Computed values

compound & symmetry & system & functional & remark & result \\
\hline
the gas-phase ligand exchange Co(acac)2 + AlH(CH3)2 → CoH(acac) + Al(acac)(CH3)2 & - & acac: acetylacetonate & ωB97X-D3(BJ) & - & S(products) − S(reactants) at 298 K and 1 bar 8.3 J/(mol K); ΔZPE of reaction 1.7 kJ mol⁻¹ \\
clean monoclinic HfO$_2$(001) surface & - & surface Hf atom (bonded to 6 O, and to F of the adsorbate; 1.2 Å below the adsorbate-free surface's top heavy atom) beside reacted XeF2 (split into Xe (on Hf) and 2 × F (on Hf)), 0.95 nm⁻² coverage & r2SCAN ΔSCF on r2SCAN+rVV10 geometries & its lab check passed, but had no case like this; the surface is metastable, as it has a lower form; its calibration, in a metal, may not carry over; other products may be lower; less sure for a transition metal in a compound & Hf 4f7/2 BE (vs. E$_{vac}$ of the adsorbate-free surface, one-point calibration to experiment) 22.10 eV \\
amorphous In-Ga-Zn oxide (In:Ga:Zn = 1:3:6) & - & Zn atom (with a share of the trapped electrons; neighbours O at 1.85, 1.85 and 1.99 Å; nearest metal Ga at 2.83 Å; 2.65 Å from the defect) at an O vacancy (charge 0; the missing O was bonded to 4 Zn; nearest metals Zn at 1.6 Å, Zn at 1.8 Å, Zn at 1.9 Å, Zn at 2.6 Å and Ga at 3.5 Å) & HSE06 ΔSCF on r2SCAN geometries & not checked against measurements; a learned potential made the glass & XPS chemical shift ΔE$_b$ of the Zn 2p level relative to its mean in the defect-free film 0.41 eV \\
HCOO adsorbed on Ru(10-15) precovered with 1.8 (EtCp) per nm² & - & 1.69 nm² cell & optB88-vdW//rev-vdW-DF2 & the same calculation in rev-vdW-DF2 missed its lab check on clean surfaces & ΔE$_{form}$ with H$_2$O, CH$_4$ and H$_2$ gases as the energy reference -0.19 eV \\
gaseous GaCl3(thf) & - & name: trichloro(tetrahydrofuran)gallium & binary-encounter-Bethe (BEB) theory on G0W0 levels//ωB97X-D3(BJ) & not checked against measurements & Maxwellian-averaged ionization rate coefficient at an electron temperature of 2 eV 4.2e-16 m³/s; Maxwellian-averaged ionization rate coefficient at an electron temperature of 3 eV 4.1e-15 m³/s; Maxwellian-averaged ionization rate coefficient at an electron temperature of 5 eV 3e-14 m³/s; Maxwellian-averaged ionization rate coefficient at an electron temperature of 10 eV 1.6e-13 m³/s \\
gaseous ZnCl(NiPr2) & - & name: chloro(diisopropylamido)zinc & binary-encounter-Bethe (BEB) theory on G0W0 levels//ωB97X-D3(BJ) & not checked against measurements & total electron-impact ionization cross section at 10 eV 0.328 Å²; total electron-impact ionization cross section at 12 eV 0.883 Å²; total electron-impact ionization cross section at 15 eV 3.44 Å²; total electron-impact ionization cross section at 20 eV 9.00 Å²; total electron-impact ionization cross section at 30 eV 17.1 Å²; total electron-impact ionization cross section at 50 eV 24.0 Å² \\
bare Rh(111) slab & - & Cu atom (in C5H7CuO2; bonded to 2 O, and to 3 Rh of the surface) of the adsorbed product of the step Cu(acac)2 → Cu(acac)* + acac*, 1.01 nm⁻² coverage & r2SCAN ΔSCF on r2SCAN+rVV10 geometries & its lab check passed, but had no case like this; its calibration, in a metal, may not carry over; the product may have lower forms; less sure for a transition metal in a compound & Cu 2p3/2 binding energy (referenced to the Fermi level, calibrated to one measured line) 931.55 eV \\
β-Si$_3$N$_4$(0001) slab with 6.0 NH$_2$ and 6.0 NH surface sites per nm² & - & reaction N-Zr(NEtMe)3* + N2H4 → N-Zr(NEtMe)2(NHNH2)* + HNEtMe (co-reactant's ligand exchange; following N-H* + Zr(NEtMe)4 → N-Zr(NEtMe)3* + HNEtMe; the grafted Zr is bonded to one NH and one NH2 of the surface), 1.50 nm² supercell & RPBE//r2SCAN+rVV10 & not checked against measurements & ΔE$_{rxn}$ (separated reactants → separated products) -0.11 eV; energy of reaction ΔE$_r$ at the most favourable site studied (reactants and products both separated) -0.71 eV; reaction energy from isolated reactants to adsorbed products (before desorption) 0.69 eV; E$_{des}$ of the gas-phase product -0.80 eV \\
the reaction SiHCl3* → SiHCl2* + Cl* on Ni/Si-terminated NiSi(111) precovered with 1.9 (Cp) per nm² & - & 1.54 nm² cell & harmonic transition-state theory on RPBE//rev-vdW-DF2 & the surface itself rearranges; the layer rearranges into a higher form than its reference, and a lower one may exist; a lower path, on which other bonds change too, may exist; the saddle is mainly another motion than the bond's breaking & base-10 logarithm of the per-site reverse rate constant in s⁻¹ at 300 °C and unit coverages -12.3; log10 of the reactive sticking probability at 300 °C, assuming no blocking by the layer -19.0 \\
wurtzite AlN & P6$_3$mc & C substituting for Al (CAl), charge +2, Cs symmetry, local vibrational mode: the 3rd highest of 3, mostly of atoms other than the defect's C & r2SCAN & may lie within the host's longitudinal optical band & vibrational frequency in the harmonic approximation 929 cm-1 \\
clean Ge(100)-p(2×2) buckled-dimer surface after addition of 3.1 HBr per nm² & - & recoil ejection of Br from the surface, primary knock-on atom Br in the topmost position, 1 Br–Ge bond to the slab, directed along the normal toward vacuum, 1.28 nm² cell, 0 K & PBEsol on r2SCAN geometries & the same calculation in r2SCAN missed its lab check on differences between elements' cohesive energies & unrelaxed binding energy of Br (cost of removal as a neutral atom, all atoms fixed) 3.45 eV \\
reconstructed amorphous SiO$_2$ with F & - & one impact of a neutral 25 eV Xe atom, 0 K slab, normal-incidence trajectory whose line lies 0.56 Å from F 1.4 Å under the top and 0.92 Å from Si 2.3 Å under the top & r2SCAN molecular dynamics & not checked against measurements; the total energy wasn't well conserved; the slab is thin for this impact; one trajectory, not a mean; a learned potential made the glass & E$_{kin}$(reflected Xe) 1.84 eV; E$_f$/E$_i$ of the scattered Xe 7.3 % \\
zinc-blende SiGe & F-43m & Sb on Si's site next to interstitial F, an ordered alloy, charge 0, Cs symmetry, local vibrational mode: the 5th highest of 5 found about its light atoms, in a phonon gap & r2SCAN & its lab check passed, but had no case like this; the defect has a further local mode, which wasn't calculated & vibrational frequency in the harmonic approximation 257 cm-1 \\
a single Zr adatom on Zn(0001) & - & - & r2SCAN+rVV10 & - & d$_{min}$(adatom–Zn) at the lowest-energy adsorption site 2.52 Å; adatom z coordinate at its ground-state site, with the clean surface's topmost atom at z = 0 1.80 Å; Bader charge at the lowest-energy site 1.06 e; abs(m$_s$) of the adatom from Hirshfeld partitioning, lowest-energy adsorption site 0.00 Bohr magnetons \\
a single Mg adatom on monolayer 1T-PtSe2 & - & - & transition-state theory on PBEsol with r2SCAN+rVV10's prefactor & the same calculation in r2SCAN+rVV10 missed its lab check on barriers & k$_{hop}$ per path along the easiest direction (T = 25 °C) 2.5e+08 s⁻¹; k$_{hop}$ per path along the easiest direction (T = 100 °C) 1.9e+09 s⁻¹; k$_{hop}$ per path along the easiest direction (T = 250 °C) 2e+10 s⁻¹; k$_{hop}$ per path along the easiest direction (T = 400 °C) 7.3e+10 s⁻¹ \\
RuSi & Pm-3m & Mn on Si's site, rich limits set by the pure elements or spontaneous vacancies, ignoring other compounds & optB86b-vdW on r2SCAN geometries & not checked against measurements; may not be converged with the cell's size & Mn impurity formation energy in the Ru-rich limit, referenced to bulk Mn -0.06 eV; Mn impurity formation energy in the Si-rich limit, referenced to bulk Mn 0.55 eV \\
gas-phase ligand exchange WH2Cp2 + AlI3 → WHCp2I + AlHI2 & - & - & ωB97X-D3(BJ) & - & W–H interatomic distance for the bond that reacts in the first reactant 1.70 Å; Mayer bond order in reactant 1 of the W–H bond involved in the reaction 0.90; q(W) (Hirshfeld, reactant 1) 0.17 e; length of the reacting Al–I bond in the second reactant 2.43 Å; Mayer bond order (MBO) of the reactive Al–I bond in the second reactant 1.29; aluminum partial charge in reactant 2 (Hirshfeld scheme) 0.35 e \\
2H-WS2 & P63/mmc & C on S's site next to a vacancy of W, 2H polytype, at the measured lattice, charge 0, C1 symmetry & RPBE & - & interatomic distance d_C–S from the defect C, averaged over 3 adjacent S atoms 1.808 Å \\
non-crystalline Ir$_{48}$Ta$_{12}$N$_{40}$ & - & melt-and-quench structure, atoms held fixed & PBEsol + Kubo-Greenwood & the same calculation in r2SCAN missed its lab check on glasses; some light atoms bonded to each other; its elements have begun to separate, so it may depend on the cell's size; not fully relaxed; a learned potential made the glass & residual resistivity ρ$_0$ 221 μΩ·cm \\
hydroxyl-terminated α-Al$_2$O$_3$(0001), 15.3 bridging OH per nm² & - & reaction O-H* + O-WCl4* → (O)2WCl3* + HCl (later ligand exchange; following O-H* + WCl5 → O-WCl4* + HCl; the grafted W is bonded to one O of the surface), 1.37 nm² surface cell & r2SCAN+rVV10 & not checked against measurements & reaction energy to separated products at the most favorable site found 0.18 eV \\
H at the Σ13 (510)[001] symmetric tilt grain boundary in bcc W & - & one solute atom per 0.77 nm² & r2SCAN & this method missed its lab check & segregation energy at the most stable site, relative to an interstitial site in bulk W (negative = favorable segregation) -1.24 eV \\
decomposition of surface-bound HCHO to surface-bound CH$_2$ and O on Mo(110) with 3.6 coadsorbed PF$_3$ per nm² & - & surface cell area 1.12 nm² & harmonic transition-state theory on RPBE//rev-vdW-DF2 & any barrier to entering the layer is left out & log10 of the reactive sticking probability at 300 °C, assuming no blocking by the layer 0.0 \\
solid Ho(C5H4SiMe3)3 (C5H4SiMe3 has SMILES C[Si](C)(C)c1cc[cH-]c1) & - & 8-formula-unit primitive cell of the Pbca molecular solid & rev-vdW-DF2 & - & mean Ho-C bond length 2.676 Å; closest intermolecular C···H contact 2.69 Å; minimum intermolecular H–H distance 2.18 Å; minimum intermolecular C–C distance 3.47 Å \\
gaseous BH(NEt2) & - & name: (diethylamido)hydridoboron & binary-encounter-Bethe (BEB) theory on G0W0 levels//ωB97X-D3(BJ) & not checked against measurements & E(σ$_{max}$) for electron-impact ionization 72 eV \\
indium zinc oxide (amorphous, 1 In per 2 Zn) & - & In atom (bonded to 5 O at 2.07 to 2.28 Å) (the higher in coupling of 2 such), undefected host, quenched structure no. 6 & r2SCAN & such values missed their lab check, which had only other elements; a learned potential made the glass; the sign means little, as η is near 1 & ¹¹⁵In NQCC (C_Q) 282 MHz; η$_Q$ 0.92 \\
diamond(111), with one H on each top C atom & - & etch step (*C)3CH + HCl(g) → (*C)2CHCl + *CH (HCl breaking the C-C back bond), 0.88 nm² cell & rev-vdW-DF2//r2SCAN+rVV10 & not checked against measurements & adsorption energy of the pre-reaction complex (negative if exothermic) -0.13 eV \\
interstitial O near the interface of amorphous HfO2 on amorphous In3GaZn2O8 & - & 5.1 Å into the amorphous HfO2 from interface 1, bonded to 2 Hf + 1 O at charge 0, bonded to 3 Hf at charge -2 & r2SCAN & one site in one model; the same calculation in HSE06 missed its lab check & trap energy E$_T$ − E$_V$ for the 0/-2 transition, with respect to the a-In$_3$GaZn$_2$O$_8$ valence band 0.23 eV \\
4H-SiC & - & Cl substituting for C next to B substituting for Si (ClC–BSi), 4H polytype, charge -1, spin 1/2, on the hexagonal site of C and the quasi-cubic site of Si, about C1 symmetry, nucleus: Si with 4 C at 1.88 to 1.89 Å, 2.68 Å from the atom with the most spin & DD-PBE0 on HSE06 geometries & - & ∫(ρ↑ − ρ↓) dV over the atom's Voronoi cell 0.058 electrons \\
La-doped HfO$_2$/SiO$_2$/Si(001) & - & Si dangling bond (backed by two Si and one O) with added Cl (charge 0; 0.4 Å into the amorphous SiO2 from the Si/SiO2 interface at the channel's lower face; nearest its centre are Cl at 1.0 Å, Si at 1.0 Å and O at 2.2 Å) in a stack & PBEsol on HSE06 geometries & atoms' shifts narrowly missed their lab check; one small model of the interface & defect-induced initial-state O 1s CLS of a single atom at 4.0 Å from the centre of the defect -0.03 eV; defect-induced initial-state O 1s CLS of a single atom at 4.2 Å from the centre of the defect -0.02 eV; defect-induced initial-state Si 2p CLS of a single atom at 4.3 Å from the centre of the defect 0.02 eV; defect-induced initial-state Si 2p binding-energy shift averaged over 2 atoms 4.4 Å from the defect center 0.01 eV; defect-induced initial-state Si 2p binding-energy shift averaged over 2 atoms 4.5 Å from the defect center 0.01 eV; defect-induced initial-state O 1s CLS of a single atom at 4.7 Å from the centre of the defect -0.01 eV \\
Si$_{28}$B$_6$P$_4$O$_{75}$ model of BPSG with three B and two P for every 14 Si & - & one N2 molecule, at one cell's bottleneck, in a ring of 5 Si, 3 B, 2 P and 10 O atoms, centred 1.99 Å from the nearest atom of the undisturbed glass, closest contact N to B 2.56 Å, at the transition state & r2SCAN+rVV10 & the glass is a bond-switching model & highest harmonic frequency from the guest-only partial Hessian 2480 cm-1; 2nd largest harmonic wavenumber of the guest species with the host immobilized 280 cm-1; 3rd highest harmonic frequency from the guest-only partial Hessian 280 cm-1; rigid-host harmonic frequency ω of guest mode 4 (in descending order of frequency) 160 cm-1; rigid-host harmonic frequency ω of guest mode 5 (in descending order of frequency) 160 cm-1 \\
clean Si(111)-2×2 with adatoms & - & band of the bend of SiH bonded to three Si (2 modes per cell) at the reacting site after the step SiH2Cl2(g) → SiHCl2* + H* (at an adatom and the nearest rest atom (bare Si and bare Si)), 1.5 nm² cell & rev-vdW-DF2 & the product may have lower forms & intensity-weighted average harmonic wavenumber 602 cm-1 \\
CdSe & P6$_3$mc & wurtzite phase, under uniaxial tensile stress in the [0001] direction & PBEsol & - & true stress at 15% elongation 8.61 GPa; true stress at 16.8% elongation 8.92 GPa; true stress at 17.5% elongation 8.89 GPa; true stress at 18.1% elongation 8.83 GPa; true stress at 18.8% elongation 8.62 GPa; true stress at 20% elongation 7.81 GPa \\